First-principles data

DFT (r2SCAN) gives K3MoO5H [Cc] a formation energy of -2.0 eV/atom.
DFT (r2SCAN) gives UNi4In [F-43m] a formation energy of -0.2 eV/atom.